Computed values

| Crystal | Symmetry | Case | Theory | Remark | Result |
|---|---|---|---|---|---|
| Bi2O2Se | I4/mmm | (101) face, 7.5 Å thick layer | DFT (PBEsol) | doubtful: it includes the strain energy of another functional's geometry | surface formation energy 0.68 J m-2 |
| Al6CuPt2 | I4/mmm | - | DFT (PBE) | - | computed band gap Eg 0.00 eV |